Calculated properties

Task: estimate the r2SCAN result for Si-doped Σ9 (221)[1-10] symmetric tilt grain boundary of fcc Ir (most stable site, one solute atom per 0.89 nm²).
Answer: r_min(Si–Ir) measured from the solute 2.23 angstrom, Bader partial charge of the Si impurity atom 1.95 e and V_Voronoi of the Si solute 12.0 Å^3